DFT results

crystal & system & functional & result \\
\hline
gaseous Cd(OH)2⁺ & doublet, cation of: dihydroxocadmium & ωB97X-D3(BJ) & Hirshfeld charge on the Cd atom 0.91 e; least positive Hirshfeld charge on one hydroxo ligand -0.19 e; most positive Hirshfeld charge on one hydroxo ligand 0.28 e; Hirshfeld spin population on the Cd atom 0.02; lowest Hirshfeld spin population on one hydroxo ligand 0.01; highest Hirshfeld spin population on one hydroxo ligand 0.97 \\
gaseous CdI & name: cadmium monoiodide & ωB97X-D3(BJ) & Hirshfeld charge on the Cd atom 0.30 e; Hirshfeld charge on the I atom -0.30 e; Hirshfeld spin population on the Cd atom 0.77; Hirshfeld spin population on the I atom 0.23 \\